r2SCAN+U predicts that Cl2 F2 Fe1 K2 (space group C2/m) has an average Bader volume of K of 20.1 Å³, an average Bader volume of Fe of 11.0 Å³, an average Bader volume of Cl of 32.0 Å³ and an average Bader volume of F of 15.7 Å³. r2SCAN predicts that Mo4 Ti1 (space group R-3m) has an average Bader volume of Ti of 9.9 Å³ and an average Bader volume of Mo of 17.0 Å³. r2SCAN gives O4 Te3 Y4 (space group Amm2) an average Bader volume of Y of 14.0 Å³, an average Bader volume of O of 14.8 Å³ and an average Bader volume of Te of 36.1 Å³. r2SCAN+U predicts that Ce1 O8 U3 (space group Cmmm) has an average Bader volume of Ce of 16.5 Å³, an average Bader volume of U of 15.7 Å³ and an average Bader volume of O of 12.6 Å³. r2SCAN gives Au3 Mg4 Sr2 Zn1 (space group P-4m2) an average Bader volume of Sr of 21.1 Å³, an average Bader volume of Mg of 8.0 Å³, an average Bader volume of Au of 44.9 Å³ and an average Bader volume of Zn of 30.6 Å³. r2SCAN+rVV10 predicts that C17H14NOP (space group P-1) has an average Bader volume of C of 11.3 Å³, an average Bader volume of H of 6.3 Å³, an average Bader volume of P of 17.3 Å³, an average Bader volume of O of 17.8 Å³ and an average Bader volume of N of 13.6 Å³. r2SCAN gives V3AlN (space group Cmcm) an average Bader volume of V of 11.5 Å³, an average Bader volume of Al of 15.7 Å³ and an average Bader volume of N of 9.6 Å³. r2SCAN gives Fe1 S8 Zr4 (space group C2/m) an average Bader volume of Fe of 11.3 Å³, an average Bader volume of Zr of 12.6 Å³ and an average Bader volume of S of 26.0 Å³. r2SCAN predicts that Cu4 Zn4 Zr3 (space group C2/m) has an average Bader volume of Zr of 15.0 Å³, an average Bader volume of Cu of 15.3 Å³ and an average Bader volume of Zn of 16.2 Å³. r2SCAN predicts that La14 Mg1 Sr1 (space group P4/mmm) has an average Bader volume of Sr of 25.5 Å³, an average Bader volume of La of 38.1 Å³ and an average Bader volume of Mg of 31.3 Å³. r2SCAN+rVV10 gives As1 Bi1 Cd1 Sr2 (space group Cmc2_1) an average Bader volume of Sr of 20.9 Å³, an average Bader volume of Cd of 24.8 Å³, an average Bader volume of Bi of 51.0 Å³ and an average Bader volume of As of 38.2 Å³. r2SCAN predicts that As1 Co1 Mn3 P3 (space group Pm) has an average Bader volume of Mn of 9.7 Å³, an average Bader volume of Co of 10.2 Å³, an average Bader volume of As of 16.5 Å³ and an average Bader volume of P of 15.5 Å³.